Simulation summary

HSE06 run on O vacancy with added N near the amorphous Al₂O₃/amorphous InGaZnO₄ interface, 0.6 angstroms inside the Al₂O₃ (amorphous) from interface 1 (remark: one site in one model; the passivant doesn't stay bonded at the defect; includes a wider rearrangement of the stack; an unsure charge correction; its depth differs with its charge; this method missed its lab check) finished: Fermi level above the amorphous InGaZnO₄ VBM at which charge states +5 and -1 have equal formation energy = 1.95 eV
HSE06 run on N on O's site near the interface of amorphous SiO2 on amorphous InGaZnO4, 2.5 Å into the amorphous InGaZnO4 from interface 1, at a site bonded to 1 Ga + 1 In + 1 Zn (remark: one site in one model; a metastable level; includes a wider rearrangement of the stack; not converged with the cell's size; this method missed its lab check) finished: Fermi level above the amorphous InGaZnO₄ VBM at which charge states +1 and 0 have equal formation energy = 1.49 eV, separation between the amorphous InGaZnO₄ conduction-band edge and the +1/0 trap level, EC − Et = 1.13 eV, Fermi level above the amorphous SiO₂ VBM at which charge states +1 and 0 have equal formation energy = 1.86 eV, separation between the amorphous SiO₂ conduction-band edge and the +1/0 trap level, EC − Et = 5.61 eV
HISS run on O vacancy with added S near the amorphous HfO₂/amorphous InGaZnO₄ interface, 0.8 angstroms inside the InGaZnO₄ (amorphous) from interface 1 (remark: one site in one model; the passivant doesn't stay bonded at the defect; includes a wider rearrangement of the stack; an unsure charge correction; the same calculation in HSE06 missed its lab check) finished: Fermi level above the amorphous InGaZnO₄ VBM at which charge states +6 and +4 have equal formation energy = 2.41 eV